DFT results

With r²SCAN+rVV10 with HSE06 band edges, we obtain for copper dialuminide (101) [I4/mcm]/beryllium selenide (110) [F4̄3m] (remark: this method failed a lab check: a barrier's change between two metals on one substrate) an E_c − E_F at the interface of 1.50 eV and an E_F − E_v at the interface of 1.84 eV.

Calculations on Mn3Co4Ge [I4/mmm] with r²SCAN yield a modulus of rigidity (G) of 116 GPa and a Young's modulus (Y) of 293 GPa.